Calculated properties

Calculations on YPo(001) surface (space group Fm$\bar{3}$m, No. 225) (6.2 Å film) with r²SCAN yield a workfunction of 3.33 eV.